Simulation summary

crystal & space group & case & method & remark & result \\
\hline
trigonal zirconium molybdenum nitride (ZrMoN₂) & P-3m1, trigonal & (11-20)-plane biaxial strain: +0.5% & DFT-PBEsol & - & DOS within ~0.2 eV of E_F 0.321 states/eV per atom \\
LiCu4PAs2 & P4/mmm & at 8 GPa & DFT-PBEsol & - & DOS within ~0.2 eV of E_F 0.340 states/eV per atom \\
tetragonal praseodymium nickel antimonide (PrNi₂Sb₂) & I4/mmm, tetragonal & - & DFT-PBEsol & not the ground state & DOS within ~0.2 eV of E_F 3.191 states/eV per atom; DOS spin polarization near E_F 85.49 %; largest local magnetic moment (spin contribution) 2.158 Bohr magnetons \\
Cu2SnP2Cl2 & Fmm2 & +2.4% uniaxial strain along [001], other dimensions held & PBE+D3(BJ) & - & DOS within ~0.2 eV of E_F 0.332 states/eV per atom; strain energy E_s 1.202 meV/atom; uniaxial stress σ (positive in tension) 0.961 GPa \\
monoclinic NbWAsP₃ & Cm, monoclinic & (001)-plane biaxial strain: +2.4% & DFT-PBE & - & DOS within ~0.2 eV of E_F 0.453 states/eV per atom \\
orthorhombic tantalum niobium nitride (TaNbN₂) & Pmma, orthorhombic & uniaxial strain ε = +0.5% along [010] & vdW-DF & - & DOS within ~0.2 eV of E_F 0.181 states/eV per atom \\
trigonal tin platinum telluride (Sn₂PtTe₆) & P-3m1, trigonal & - & DFT-PBE & doubtful & DOS within ~0.2 eV of E_F 0.484 states/eV per atom \\
hexagonal vanadium indium carbide (V₂InC) & P6₃/mmc, hexagonal & (0001)-plane biaxial strain: +1.5% & DFT-PBEsol & - & DOS within ~0.2 eV of E_F 0.692 states/eV per atom; strain energy E_s 5.931 meV/atom; ⟨σ_∥⟩ (tension positive) 4.620 GPa \\
tetragonal intermetallic Cd₄Sn₃Pb & I-42m, tetragonal & - & r²SCAN+SOC & - & DOS within ~0.2 eV of E_F 0.533 states/eV per atom \\
MoB2 & P6/mmm & on the lattice of VB2 & vdW-DF-cx & - & DOS within ~0.2 eV of E_F 0.400 states/eV per atom; mean Fermi velocity ⟨v_F⟩ 7.432 10⁵ m/s \\
Ga-I & - & - & DFT-PBEsol & - & DOS within ~0.2 eV of E_F 0.219 states/eV per atom; mean Fermi velocity ⟨v_F⟩ 7.952 10⁵ m/s \\
Sr2ZrRuO6 & C2/m & +3% uniaxial strain along [100], other dimensions held & DFT-PBE & - & DOS within ~0.2 eV of E_F 0.287 states/eV per atom; DOS spin polarization near E_F -99.42 %; largest local magnetic moment (spin contribution) 1.103 Bohr magnetons; strain energy E_s 8.837 meV/atom; uniaxial stress σ (positive in tension) 7.108 GPa \\
orthorhombic Ge₄C & Imma, orthorhombic & - & DFT-PBEsol & - & DOS within ~0.2 eV of E_F 0.183 states/eV per atom \\
tetragonal FeBrCl & P4/nmm, tetragonal & - & SCAN & doubtful: the result may have an error that comes from the set-up or the analysis & DOS within ~0.2 eV of E_F 1.789 states/eV per atom; DOS spin polarization near E_F -99.52 % \\
orthorhombic Li₂Ca₂SbAs & Pmm2, orthorhombic & - & DFT-PBE & - & DOS within ~0.2 eV of E_F 0.188 states/eV per atom \\
CoTa2 & Fm-3m & - & RPBE & - & DOS within ~0.2 eV of E_F 1.120 states/eV per atom; mean Fermi velocity ⟨v_F⟩ 3.340 10⁵ m/s; DOS spin polarization near E_F 22.25 %; largest local magnetic moment (spin contribution) 0.593 Bohr magnetons \\
CeZrNi4 & F-43m & - & DFT-PBEsol & - & DOS within ~0.2 eV of E_F 1.487 states/eV per atom \\
Au2Bi & Fd-3m & - & revTPSS & - & DOS within ~0.2 eV of E_F 0.229 states/eV per atom \\
Au3CuSn4 & C2/m & +1% biaxial strain in the (001) plane & DFT-r2SCAN & - & DOS within ~0.2 eV of E_F 0.319 states/eV per atom; strain energy E_s 1.417 meV/atom; ⟨σ_∥⟩ (tension positive) 1.129 GPa \\
cubic magnesium copper oxide (MgCu₃O₄) & P-43m, cubic & - & DFT (LDA) & - & DOS within ~0.2 eV of E_F 1.031 states/eV per atom; largest local magnetic moment (spin contribution) 0.000 Bohr magnetons \\
NiAuSi4 & P4/mmm & - & DFT-PBEsol & - & DOS within ~0.2 eV of E_F 0.379 states/eV per atom \\
orthorhombic TiHfSiGe & Pmm2, orthorhombic & at the lattice parameters of TiTaSiGe & DFT-PBEsol & - & DOS within ~0.2 eV of E_F 0.585 states/eV per atom \\
tetragonal intermetallic HfVCd & I4mm, tetragonal & - & AM05 & - & DOS within ~0.2 eV of E_F 0.992 states/eV per atom; mean Fermi velocity ⟨v_F⟩ 2.619 10⁵ m/s \\
orthorhombic intermetallic Ru₂NiAl₃ & Cmmm, orthorhombic & +1.5% equibiaxial strain in (001), other strain components zero & DFT (LDA) & doubtful: the average over energy may be far from the value at the Fermi level itself, and can even change the other way & DOS within ~0.2 eV of E_F 0.278 states/eV per atom \\